Computed values

zinc-blende AlP (No. 216), on the r2SCAN structure | r²SCAN with independent particles and G0W0's gap, at long wavelengths | refractive index: 2.65 | birefringence: 0.000; vs measured: refractive index 3 (zincblende, 298 K)